Calculated properties

Q: What does rev-vdW-DF2//r²SCAN+rVV10 give for the reaction 1/2 Cl2(g) → Cl(surface) on initially unpassivated aluminum (111) surface with chlorine adsorbed to an areal density of 14.5 atoms/nm² (0.83 nm² slab cell) (remark: r2SCAN+rVV10 missed its lab check; a rebuilt layer, which a real surface needn't reach)?
A: The mean energy of reaction for building up this coverage from zero is -2.18 eV and the average ΔE of reaction over the coverage range from 10.9 per nm² to the present coverage is -2.11 eV.

Q: What does HSE06//r²SCAN+rVV10 give for silicon (100)-(2×1) with a single hydrogen on each dimer atom, after 5.1 H per nm² are replaced by fluorine (1.18 nm² slab cell) (remark: r2SCAN+rVV10 missed its lab check on level shifts)?
A: The E_v of the slab's upper half relative to E_vac is -6.66 eV and the CBM of the slab's upper half vs. vacuum is -4.94 eV.

Task: estimate the r2SCAN result for a cadmium atom occupying a silicon lattice site (Cd_Si) in alpha-quartz SiO2 (q = -2) (remark: such values missed their lab check).
Answer: initial-state O 1s core-level binding energy shift relative to the pristine crystal for an atom 4.0 Å from the defect center -1.41 eV

Q: What does PBEsol give for Ca4In2N (I41/amd) (r2SCAN lattice parameters and atomic positions)?
A: The a-axis ρ₀λ figure of merit in the constant-mean-free-path approximation is 25.5 ×10⁻¹⁶ Ω m², the ρλ along the c axis at constant λ is 134 ×10⁻¹⁶ Ω m² and the resistivity scaling figure of merit ρλ (constant-λ approximation, from orientation-averaged σ) is 34.9 ×10⁻¹⁶ Ω m².